[DD-PBE0 on HSE06 geometries] 4H-silicon carbide (P6₃mc, no. 186), F in an interstitial position paired with a Mg-on-Si substitution, 4H polytype, charge 0, spin 1/2, on the quasi-cubic site of Si, about Cs symmetry, nucleus: Mg with 1 F at 1.79 Å, 4 C at 2.02 to 2.29 Å and 3 Si at 2.56 to 2.64 Å, part of the defect, 2.19 Å from the atom with the most spin: ²⁵Mg quadrupolar coupling constant C_Q = -16.9 MHz, spin-up minus spin-down electron count in the atom's Voronoi cell = 0.043 electrons
[PBEsol on HSE06 geometries] MgO (Fm-3m), Co on Mg's site, charge -1, spin 1, about Oh symmetry, nucleus: Mg with 6 O at 2.01 to 2.11 Å, 4.22 Å from the atom with the most spin, mean of 6 alike: ²⁵Mg quadrupolar coupling constant C_Q = -3.93 MHz, spin-up minus spin-down electron count in the atom's Voronoi cell = 0.004 electrons